Calculated properties

[r2SCAN ΔSCF on r2SCAN+rVV10 geometries] Co(0001) (clean surface), C atom (bonded to H and 2 C, and to Co of the surface; C-C 1.43 to 1.44 Å, C-surface Co 2.36 Å; one of 2 alike) of intact adsorbed PhSH, coverage 1.19 per nm² (remark: its lab check passed, but had no case like this; at best metastable, as a reacted form is lower): C 1s core-level binding energy relative to E_F (calibrated against one experimental peak) = 284.84 eV